Formula  Symmetry  Functional  Fermi-level DOS including spin-orbit effects [per eV per atom]
ErPt2  Fd-3m  DFT (r2SCAN)  0.49
Ti4InSnN2  P-6m2  DFT (r2SCAN)  0.58
La2PtCuGe2  P-6m2  DFT (r2SCAN)  0.49
K8ZnTl10  P4/nnc  DFT (r2SCAN)  0.21